Calculated properties

[PBEsol on HSE06 geometries] monoclinic HfO2 (space group P21/c, No. 14), S(O)–Sc(Hf) pair, charge 0, spin 1/2, on the O site with 3 Hf at a mean 2.08 Å, about C1 symmetry, nucleus: O with 4 Hf at 2.15 to 2.26 Å, 2.84 Å from the atom with the most spin (remark: this charge is never the stable one): isotropic ¹⁷O hyperfine coupling a = -13.2 MHz, axial ¹⁷O hyperfine coupling b (A∥ = a + 2b) = -7.66 MHz, quadrupole coupling eQVzz/h of ¹⁷O = -0.57 MHz, net spin on the atom (in its Voronoi cell) = 0.053 electrons
[DD-PBE0 on HSE06 geometries] baddeleyite (O2Zr), point defect Ag(Zr), charge +2, spin 1/2, about C1 symmetry, nucleus: O with 4 Zr at 2.16 to 2.28 Å, 2.54 Å from the atom with the most spin (remark: a lower, rearranged state exists): isotropic ¹⁷O hyperfine coupling a = -6.22 MHz, axial ¹⁷O hyperfine coupling b (A∥ = a + 2b) = -5.31 MHz, quadrupole coupling eQVzz/h of ¹⁷O = -0.61 MHz, net spin on the atom (in its Voronoi cell) = 0.028 electrons
[DD-PBE0 on HSE06 geometries] corundum (Al2O3), vanadium-on-Al substitution, charge +1, spin 1/2, about C1 symmetry, nucleus: O with 3 Al at 1.87 to 2.00 Å and 1 V at 1.91 Å, 1.91 Å from the atom with the most spin: isotropic ¹⁷O hyperfine coupling a = 1.24 MHz, axial ¹⁷O hyperfine coupling b (A∥ = a + 2b) = -5.95 MHz, quadrupole coupling eQVzz/h of ¹⁷O = 2.98 MHz, net spin on the atom (in its Voronoi cell) = 0.026 electrons